- monoclinic zirconium palladium germanide ZrPdGe (P2_1/m, #11): OFR2 DOS near EF (about ±0.4 eV) 0.353 states/eV per atom
- Sn3Ge2 (Cm), As substituting for Ge (next to 3 Ge and 1 Sn), 1 in 12: DFT-PBEsol DOS near EF (about ±0.4 eV) 0.149 states/eV per atom
- tetragonal Rh-Co-Ni compound Rh3CoNi12 (P4/mmm, #123): r2SCAN+rVV10 DOS near EF (about ±0.4 eV) 1.098 states/eV per atom, spin polarization near the Fermi level -67.32 %, highest spin magnetic moment among all atomic sites 2.060 μ_B
- tetragonal Hf-Pd-Cu compound HfPdCu (P4/nmm, #129), Ni-on-Pd substitution (Ni_Pd), 1/8 substitution: DFT (r2SCAN) DOS near EF (about ±0.4 eV) 0.315 states/eV per atom
- rhombohedral La-Al compound La6Al7 (R-3m, #166), Y-on-La substitution (Y_La) (16-fold site), 1/12 substitution: DFT (LDA) DOS near EF (about ±0.4 eV) 0.689 states/eV per atom
- tetragonal Zr-Fe-Cu compound Zr4FeCu3 (P4/mmm, #123), neutral vacant Cu site (Va_Cu) (site 1 of 2), calculated in a cell of 32 atoms: TM (remark: doubtful: the cells may be in different spin or electronic states, so their differences needn't come from the stated change) DOS near EF (about ±0.4 eV) 1.066 states/eV per atom, spin polarization near the Fermi level 2.46 %, total magnetic moment per cell 2.246 μ_B, highest spin magnetic moment among all atomic sites 1.245 μ_B
- monoclinic Mg-Au-Ag compound Mg3Au2Ag2 (C2/m, #12), In-on-Mg substitution (In_Mg) (next to 2 Ag, 6 Au and 6 Mg), 1/12 substitution: DFT (LDA) DOS near EF (about ±0.4 eV) 0.277 states/eV per atom
- orthorhombic hafnium tungsten silicide HfWSi (Pnma, #62): DFT (LDA) DOS near EF (about ±0.4 eV) 0.405 states/eV per atom